DFT results

With r2SCAN, we obtain for the (0001) surface of BaIr2Cu (R3m) (ending in Cu over Ir and, on the other side, ending in Ba over Ir) an avg. surface energy γ_s of 1.00 J m⁻² and a tensile surface stress averaged over both faces and all in-plane directions of 1.6 N/m.